DFT results

When a neutral Li interstitial in Hf2TiV2Se10 (P-3m1) (45-atom cell) is calculated with rVV10, the maximum host-atom displacement Δr_max is 0.168 Å.